1. diffusive transport of boron along the Σ3[1-10](112) symmetric tilt GB in molybdenum (bcc): RPBE (remark: the same calculation in r2SCAN missed its lab check) segregation energy from the energetically most favorable site in bulk molybdenum (negative if exothermic) -1.21 eV